Simulation summary

At the DFT (r2SCAN) level, Cu4 Ga2 Mg3 [C2/m, monoclinic] shows a real part of the relative permittivity at 633 nm of -19 and an imaginary permittivity ε″ at 633 nm of 14.
At the DFT (r2SCAN) level, C3 Mo2 Ti2 [C2/m, monoclinic] shows a Vzz at the Ti nucleus of 2.27 ×10²¹ V/m², a (Vxx − Vyy)/Vzz at the Ti site of 0.10, a Ti NQCC (absolute value) of 13.5 MHz, a max. NQR freq. (Ti) of 2.90 MHz, a Vzz at the Mo nucleus of -7.45 ×10²¹ V/m² and a (Vxx − Vyy)/Vzz at the Mo site of 0.10.
At the r²SCAN+rVV10 level, C13H11Cl2N [P-1, triclinic] shows a number of electrons in occupied 2p states per C atom of 2.8, a barycentre of the filled part of the C 2p band referenced to the valence band edge Ev of -4.68 eV, a number of electrons in occupied 1s states per H atom of 0.7, a barycentre of the filled part of the H 1s band referenced to the valence band edge Ev of -4.93 eV, a number of electrons in occupied 2p states per N atom of 3.6 and a barycentre of the filled part of the N 2p band referenced to the valence band edge Ev of -2.99 eV.
At the r²SCAN+rVV10 shifted to the HSE06 gap level, KZnAuSe2 [Cmme] shows a real part of the refractive index for E ∥ a at 589 nm of 2.78, a refractive index for 589 nm light polarised parallel to the b-axis of 2.48 and a refractive index n in the crystallographic c direction at λ = 589 nm of 2.67.